Computed values

Q: What does LAK on r2SCAN geometries give for an O atom (bonded to 4 In; 3.24 Å from the defect) at interstitial H (charge -1; as H on metal; nearest metals In at 1.8 Å, In at 1.9 Å, In at 3.0 Å, In at 3.1 Å and In at 3.1 Å) in non-crystalline In-Ga oxide of metal composition In:Ga = 3:1 (remark: such values missed their lab check; a learned potential made the glass; usually not the lowest form at this charge)?
A: The ¹⁷O C_Q is -1.55 MHz.

Task: estimate the binary-encounter-Bethe (BEB) theory on G0W0 levels//ωB97X-D3(BJ) result for gaseous SiCpH (name: (cyclopentadienyl)hydridosilicon) (remark: not checked against measurements).
Answer: Maxwellian-averaged ionization rate coefficient at an electron temperature of 2 eV 9e-16 m³/s, Maxwellian-averaged ionization rate coefficient at an electron temperature of 3 eV 5.7e-15 m³/s, Maxwellian-averaged ionization rate coefficient at an electron temperature of 5 eV 3e-14 m³/s and Maxwellian-averaged ionization rate coefficient at an electron temperature of 10 eV 1.3e-13 m³/s

Q: What does LAK ΔSCF on r2SCAN geometries give for a Zn atom (with a share of the trapped electrons; neighbours O at 1.99, 2.03 and 2.18 Å; nearest metal In at 2.72 Å; 1.41 Å from the defect) at an O vacancy (charge 0; the missing O was bonded to 2 In and 2 Zn; nearest metals Zn at 1.4 Å, In at 1.8 Å, Zn at 2.3 Å, In at 3.1 Å and Zn at 3.2 Å) in amorphous In-Ga-Zn oxide (In:Ga:Zn = 1:3:2) (remark: not checked against measurements; a learned potential made the glass)?
A: The Zn 2p binding energy relative to the average for zinc in the defect-free film is 0.22 eV.

Q: What does r2SCAN ΔSCF on r2SCAN+rVV10 geometries give for an O atom (in C2H3O2; bonded to C; accepting an H bond from O) of reacted acetic acid (split into C2H3O2 (on Hf) and H (on O)) on bare, unpassivated amorphous HfO2 (θ = 0.84 nm⁻²) (remark: its lab check passed, but had no case like this; one small patch, and a learned potential made the glass; other products may be lower)?
A: The O 1s core ionization energy (relative to the vacuum level of the surface with no adsorbate, calibrated using one experimental peak) is 536.95 eV, the O 1s binding energy shift relative to the substrate peak is 1.35 eV, the O 1s initial-state shift vs. the substrate line is 0.03 eV and the ΔBE_final(O 1s) vs. substrate peak is 1.32 eV.

Q: What does r2SCAN ΔSCF on r2SCAN+rVV10 geometries give for a Te atom (in C3H9ClSbSiTe; bonded to Si and Sb) of the adsorbed product of the step O-SbCl2* + Te(SiMe3)2 → O-SbCl(Te(SiMe3))* + SiMe3Cl (earlier: SbCl3 binds at O-H and loses Cl as HCl) on hydroxylated α-cristobalite SiO2(101) (single silanols, 4.9 OH/nm²) (θ = 0.61 nm⁻²) (remark: not checked against measurements; the product may have lower forms)?
A: The initial-state part of the Te 3d5/2 shift (relative to Te bonded to 2 Si in gaseous Te(SiMe3)2) is 0.89 eV.

Q: What does r2SCAN+rVV10 on r2SCAN geometries give for an extra Ge atom in phosphosilicate glass with one P to eight Si (charge 0 e, most stable site in each amorphous cell, cell-averaged) (remark: not checked against measurements; the glass is a bond-switching model)?
A: The insertion energy relative to bulk Ge is 1.52 eV and the solution energy referenced to the isolated Ge atom is -2.53 eV.

Q: What does r2SCAN molecular dynamics give for one impact of a neutral 15 eV Ar atom on GaN(0001) partially Cl-terminated, 3 Cl to every 4 top-layer Ga (0° incidence, targeted 0.1 Å from the highest atom, which is Cl, passing 0.13 Å from Cl 2.1 Å over the top and 0.40 Å from Ga level with the top, 0 K slab, z positive into the surface from the host's highest atom) (remark: one trajectory, not a mean)?
A: The projectile–nearest-atom separation at 1.3 fs is 3.69 Å, the projectile–nearest-atom separation at 8.9 fs is 3.04 Å, the projectile–nearest-atom separation at 16.6 fs is 2.40 Å, the projectile–nearest-atom separation at 25.1 fs is 1.86 Å, the projectile–nearest-atom separation at 29.7 fs is 1.78 Å and the projectile–nearest-atom separation at 54.2 fs is 2.46 Å.

Task: estimate the r2SCAN with semicore states result for an O atom (bonded to 1 Ga and 3 Zn at 1.88 to 2.11 Å) in amorphous In-Ga-Zn oxide (In:Ga:Zn = 1:3:6) (defect-free, quenched sample 5) (remark: such values missed their lab check; a learned potential made the glass).
Answer: ¹⁷O C_Q -1.86 MHz